Calculated properties

r2SCAN+D3(BJ) predicts that Al6P2AsSb3 (P3m1, No. 156) (-3% (11-20) biaxial strain) has a calculated electronic band gap of 0.17 eV.
rev-vdW-DF2 gives TiSi5C6 (P3m1, No. 156) a calculated electronic band gap of 1.05 eV.
DFT-r2SCAN predicts that Zn4Bi2IBr (I-4, No. 82) has a calculated electronic band gap of 0.53 eV.
DFT-PBEsol predicts that Ir4Ni (R-3m, No. 166) (-3% (0001) biaxial strain) has a calculated electronic band gap of 0.00 eV.